Computed values

Li2MgCl4 (Cmmm) by PET-OMat-S (machine-learned potential) → shear modulus (Hill average) 13.71 GPa, Young's modulus (Hill average) 34.57 GPa, highest zone-centre vibration of the computed cell 365.6 cm⁻¹, Poisson's ratio (Hill average) 0.261, longitudinal speed of sound in a polycrystal 4.459 km/s, transverse speed of sound in a polycrystal 2.535 km/s
YZrPSe (R3m) by PET-MAD-S 1.6 (machine-learned potential) → shear modulus (Hill average) 56.43 GPa, Young's modulus (Hill average) 140.4 GPa, elastic constant C11 149.9 GPa, elastic constant C12 43.45 GPa, elastic constant C13 67.69 GPa, elastic constant C33 172.3 GPa
WRuSiGe3 (Cm) by PET-OMAD-S (machine-learned potential) → shear modulus (Hill average) 102.6 GPa, Young's modulus (Hill average) 257.7 GPa, Poisson's ratio (Hill average) 0.255, longitudinal speed of sound in a polycrystal 5.522 km/s, transverse speed of sound in a polycrystal 3.165 km/s, elastic Debye temperature 430.9 K
Sn2SiGe2 (R3m) by PET-OMat-S (machine-learned potential) → shear modulus (Hill average) 31.27 GPa, Young's modulus (Hill average) 77.35 GPa, elastic constant C11 95.76 GPa, elastic constant C12 28.95 GPa, elastic constant C13 21.84 GPa, elastic constant C33 103.7 GPa
AgCu6In (P-6m2) by PET-OMAD-S (machine-learned potential) → shear modulus (Hill average) 35.94 GPa, Young's modulus (Hill average) 98.75 GPa, elastic constant C11 172.6 GPa, elastic constant C12 118.8 GPa, elastic constant C13 93.95 GPa, elastic constant C33 218.7 GPa
Al2BSb3 (I-4m2) by DFT (PBEsol) → shear modulus (Hill average) 34.08 GPa, Young's modulus (Hill average) 86.89 GPa, elastic constant C11 111.5 GPa, elastic constant C12 30.23 GPa, elastic constant C13 46.33 GPa, elastic constant C33 111.3 GPa
Lu2Sc2S4Br3Cl (Fmm2) by PET-OMAD-S+D3(BJ) (machine-learned potential) → shear modulus (Hill average) 18.68 GPa, Young's modulus (Hill average) 46.50 GPa, highest zone-centre vibration of the computed cell 331.5 cm⁻¹, energy of mixing from LuScS2Br2 and LuScS2Cl2 in the Pmm2 structure 1.254 meV/atom, Poisson's ratio (Hill average) 0.245
ordered WS0.5Te1.5 (P-3m1) by rVV10 → shear modulus (Hill average) 29.94 GPa, Young's modulus (Hill average) 73.40 GPa, elastic constant C11 142.8 GPa, elastic constant C12 28.47 GPa, elastic constant C13 13.90 GPa, elastic constant C33 52.85 GPa
AlInPSb (Cm) by SevenNet-l3i5 (machine-learned potential) → shear modulus (Hill average) 24.98 GPa, Young's modulus (Hill average) 65.00 GPa, highest zone-centre vibration of the computed cell 383.0 cm⁻¹, energy of mixing from Al2PSb and In2PSb in the Cm structure -19.81 meV/atom, Poisson's ratio (Hill average) 0.301, Vickers hardness (empirical estimate) 3.772 GPa
CoAgSn4 (P4/mmm) by PET-OMat-S (machine-learned potential) → shear modulus (Hill average) 17.52 GPa, Young's modulus (Hill average) 47.35 GPa, elastic constant C11 81.49 GPa, elastic constant C12 53.45 GPa, elastic constant C13 35.91 GPa, elastic constant C33 70.41 GPa
SrC2N2Se2 (C2/c) by DFT (PBEsol) → shear modulus (Hill average) 13.38 GPa, Young's modulus (Hill average) 34.15 GPa, Poisson's ratio (Hill average) 0.276, longitudinal speed of sound in a polycrystal 3.508 km/s, transverse speed of sound in a polycrystal 1.951 km/s
KB3S5 (P1) by BEEF-vdW → shear modulus (Hill average) 10.87 GPa, Young's modulus (Hill average) 28.53 GPa, Poisson's ratio (Hill average) 0.312, longitudinal speed of sound in a polycrystal 4.479 km/s, transverse speed of sound in a polycrystal 2.340 km/s
Pb2CdS2Se (Cm) by SevenNet-l3i5 (machine-learned potential) → shear modulus (Hill average) 13.45 GPa, Young's modulus (Hill average) 34.72 GPa, Poisson's ratio (Hill average) 0.290, longitudinal speed of sound in a polycrystal 2.593 km/s, transverse speed of sound in a polycrystal 1.409 km/s, elastic Debye temperature 155.3 K
ordered Zr0.25Ti0.75Au (P4mm) by PET-MAD-S 1.6 (machine-learned potential) → shear modulus (Hill average) 55.57 GPa, Young's modulus (Hill average) 145.7 GPa, elastic constant C11 232.5 GPa, elastic constant C12 48.32 GPa, elastic constant C13 105.0 GPa, elastic constant C33 172.0 GPa
TaVGe (P-62m) by MACE-MPA-0 (machine-learned potential) → shear modulus (Hill average) 92.99 GPa, Young's modulus (Hill average) 240.7 GPa, energy relative to the P4/nmm structure -13.13 meV/atom, Poisson's ratio (Hill average) 0.294, longitudinal speed of sound in a polycrystal 5.356 km/s, transverse speed of sound in a polycrystal 2.892 km/s
SOBr2 (P2_1/m) by rVV10 → shear modulus (Hill average) 7.33 GPa, Young's modulus (Hill average) 18.34 GPa, Poisson's ratio (Hill average) 0.251
Ca4ZnCuO6 (C2/m) by DFT (PBEsol) → shear modulus (Hill average) 61.45 GPa, Young's modulus (Hill average) 157.2 GPa, largest spin moment on one atom 0.505 μB, Poisson's ratio (Hill average) 0.279, longitudinal speed of sound in a polycrystal 6.842 km/s, transverse speed of sound in a polycrystal 3.786 km/s
TiCu5 (F-43m) by EAM (force field) → shear modulus (Hill average) 48.09 GPa, Young's modulus (Hill average) 125.4 GPa, elastic constant C11 155.4 GPa, elastic constant C12 82.25 GPa, elastic constant C44 57.77 GPa, Poisson's ratio (Hill average) 0.304
Zr2CuAs4 (P-4m2) by MACE-MPA-0 (machine-learned potential) → shear modulus (Hill average) 58.64 GPa, Young's modulus (Hill average) 151.2 GPa, elastic constant C11 214.3 GPa, elastic constant C12 85.90 GPa, elastic constant C13 91.27 GPa, elastic constant C33 135.9 GPa
In2Ga2AlN5 (R3m) by PET-MAD-S 1.6 (machine-learned potential) → shear modulus (Hill average) 81.26 GPa, Young's modulus (Hill average) 209.9 GPa, elastic constant C11 294.8 GPa, elastic constant C12 106.0 GPa, elastic constant C13 87.38 GPa, elastic constant C33 362.2 GPa
ZnIn3AsS4 (P1) by PET-OMAD-S (machine-learned potential) → shear modulus (Hill average) 18.05 GPa, Young's modulus (Hill average) 44.69 GPa, Poisson's ratio (Hill average) 0.238, longitudinal speed of sound in a polycrystal 3.409 km/s, transverse speed of sound in a polycrystal 1.998 km/s, elastic Debye temperature 225.5 K
KNa2Ag3SbP (R3m) by DFT (PBEsol) → shear modulus (Hill average) 16.35 GPa, Young's modulus (Hill average) 41.75 GPa, elastic constant C11 56.13 GPa, elastic constant C12 20.56 GPa, elastic constant C13 19.47 GPa
In2GeS (R-3m) by PET-OMat-S (machine-learned potential) → shear modulus (Hill average) 19.51 GPa, Young's modulus (Hill average) 52.00 GPa, elastic constant C11 75.81 GPa, elastic constant C12 42.90 GPa, elastic constant C13 34.34 GPa, elastic constant C33 90.95 GPa
Ti2Ta3 (R-3m) by SevenNet-0 (machine-learned potential) → shear modulus (Hill average) 8.80 GPa, Young's modulus (Hill average) 25.88 GPa, elastic constant C11 161.5 GPa, elastic constant C12 144.5 GPa, elastic constant C13 143.3 GPa, elastic constant C33 167.6 GPa
Be3Cd3S5Se (P3m1) by PET-OMAD-S (machine-learned potential) → shear modulus (Hill average) 26.40 GPa, Young's modulus (Hill average) 70.07 GPa, elastic constant C11 93.87 GPa, elastic constant C12 45.64 GPa, elastic constant C13 45.11 GPa, elastic constant C33 165.2 GPa
LiIn3Mn4Sn4 (I4mm) by MACE-MPA-0 (machine-learned potential) → shear modulus (Hill average) 17.65 GPa, Young's modulus (Hill average) 46.62 GPa, highest zone-centre vibration of the computed cell 332.9 cm⁻¹, Poisson's ratio (Hill average) 0.321, longitudinal speed of sound in a polycrystal 3.126 km/s, transverse speed of sound in a polycrystal 1.606 km/s
AgCuGa2O4 (P-6m2) by MACE-MPA-0 (machine-learned potential) → shear modulus (Hill average) 52.51 GPa, Young's modulus (Hill average) 139.3 GPa, elastic constant C11 203.9 GPa, elastic constant C12 75.03 GPa, elastic constant C13 74.78 GPa, elastic constant C33 394.7 GPa
Mg4Sb2O (I4/mmm) by DFT-LDA → shear modulus (Hill average) 35.41 GPa, Young's modulus (Hill average) 91.05 GPa, elastic constant C11 123.8 GPa, elastic constant C12 28.95 GPa, elastic constant C13 52.20 GPa
BaSrTe2O8 (R-3) by DFT (PBEsol) → shear modulus (Hill average) 12.43 GPa, Young's modulus (Hill average) 33.80 GPa, elastic constant C11 61.19 GPa, elastic constant C12 40.06 GPa, elastic constant C13 32.77 GPa
La2GaSe (R-3m) by MACE-MPA-0 (machine-learned potential) → shear modulus (Hill average) 21.92 GPa, Young's modulus (Hill average) 58.01 GPa, elastic constant C11 76.90 GPa, elastic constant C12 35.65 GPa, elastic constant C13 46.00 GPa, elastic constant C33 86.67 GPa
Ni5GaAs (P4/mmm) by SevenNet-l3i5 (machine-learned potential) → shear modulus (Hill average) 48.64 GPa, Young's modulus (Hill average) 133.0 GPa, elastic constant C11 223.9 GPa, elastic constant C12 125.4 GPa, elastic constant C13 152.3 GPa, elastic constant C33 189.5 GPa
Be2CdZn2Se5 (R3m) by SevenNet-l3i5 (machine-learned potential) → shear modulus (Hill average) 23.06 GPa, Young's modulus (Hill average) 61.00 GPa, elastic constant C11 86.03 GPa, elastic constant C12 38.93 GPa, elastic constant C13 36.88 GPa, elastic constant C33 124.2 GPa